crystal; symmetry; theory; result
Ge2HfPd2Zr; Pmn2_1; GAM; "Hill-averaged shear modulus GH 93.23 GPa; Young's modulus (Voigt–Reuss–Hill average) 231.2 GPa; highest phonon frequency at q = 0 for the cell used in the calculation 273.1 cm⁻¹; ν_VRH 0.240; longitudinal acoustic velocity (polycrystalline average) 5.181 km/s; aggregate shear-wave velocity VS 3.031 km/s"
Br2La2Si; C2/m; MACE-MPA-0+D3(BJ) (machine-learned potential); "Hill-averaged shear modulus GH 10.32 GPa; Young's modulus (Voigt–Reuss–Hill average) 26.97 GPa; ν_VRH 0.307"
ordered HfSe0.5Te1.5; P-3m1; r2SCAN+D3(BJ); "Hill-averaged shear modulus GH 19.84 GPa; Young's modulus (Voigt–Reuss–Hill average) 47.83 GPa; C11 85.64 GPa; C12 15.06 GPa; C13 9.16 GPa; C33 32.56 GPa"
MoW3Co2Ni8Cu2; I4/mmm; PET-OMat-S (machine-learned potential); "Hill-averaged shear modulus GH 56.22 GPa; Young's modulus (Voigt–Reuss–Hill average) 155.7 GPa; highest phonon frequency at q = 0 for the cell used in the calculation 244.3 cm⁻¹; alloy formation enthalpy from the P4/mmm parent compounds W2CoNi4Cu and Mo2CoNi4Cu 3.069 meV per atom; ν_VRH 0.385; longitudinal acoustic velocity (polycrystalline average) 5.065 km/s"
Sc5SiTe5; C2/m; MACE-MPA-0 (machine-learned potential); "Hill-averaged shear modulus GH 35.50 GPa; Young's modulus (Voigt–Reuss–Hill average) 86.06 GPa; ν_VRH 0.212; longitudinal acoustic velocity (polycrystalline average) 4.400 km/s; aggregate shear-wave velocity VS 2.660 km/s; Debye characteristic temperature from elastic data 292.5 K"
Al5InP2Sb4; Cm; PET-OMat-S (machine-learned potential); "Hill-averaged shear modulus GH 28.61 GPa; Young's modulus (Voigt–Reuss–Hill average) 72.79 GPa; ν_VRH 0.272; estimated Vickers hardness (empirical correlation) 4.320 GPa"
CoFeNi6; Cmcm; SevenNet-0 (machine-learned potential); "Hill-averaged shear modulus GH 64.76 GPa; Young's modulus (Voigt–Reuss–Hill average) 175.7 GPa; highest phonon frequency at q = 0 for the cell used in the calculation 309.1 cm⁻¹; alloy formation enthalpy from the I4/mmm parent compounds CoNi3 and FeNi3 4.532 meV per atom; ν_VRH 0.356; longitudinal acoustic velocity (polycrystalline average) 5.724 km/s"
Ga7N2P5; I-4m2; DFT (PBEsol); "Hill-averaged shear modulus GH 59.06 GPa; Young's modulus (Voigt–Reuss–Hill average) 148.5 GPa; C11 195.3 GPa; C12 41.65 GPa"
AgMgSc4Zn2; R-3m; MACE-MPA-0 (machine-learned potential); "Hill-averaged shear modulus GH 31.23 GPa; Young's modulus (Voigt–Reuss–Hill average) 80.19 GPa; C11 116.8 GPa; C12 40.15 GPa; C13 28.15 GPa; C33 129.9 GPa"
NaRaAgAs2; F222; PET-MAD-S 1.6 (machine-learned potential); "Hill-averaged shear modulus GH 23.54 GPa; Young's modulus (Voigt–Reuss–Hill average) 59.70 GPa; ν_VRH 0.268; longitudinal acoustic velocity (polycrystalline average) 3.369 km/s; aggregate shear-wave velocity VS 1.897 km/s; Debye characteristic temperature from elastic data 212.8 K"
Ge2In8SSb4Se; Amm2; PET-OMat-S (machine-learned potential); "Hill-averaged shear modulus GH 18.19 GPa; Young's modulus (Voigt–Reuss–Hill average) 47.32 GPa; highest phonon frequency at q = 0 for the cell used in the calculation 205.4 cm⁻¹; alloy formation enthalpy from the I-42m parent compounds In4GeSb2Se and In4GeSb2S 0.542 meV per atom; ν_VRH 0.301; longitudinal acoustic velocity (polycrystalline average) 3.514 km/s"
NiPt3Ta8; P422; EAM (force field); "Hill-averaged shear modulus GH 54.88 GPa; Young's modulus (Voigt–Reuss–Hill average) 149.4 GPa; highest phonon frequency at q = 0 for the cell used in the calculation 234.5 cm⁻¹; alloy formation enthalpy from the I4/mcm parent compounds Ta2Ni and Ta2Pt -3.585 meV per atom; ν_VRH 0.361; longitudinal acoustic velocity (polycrystalline average) 3.878 km/s"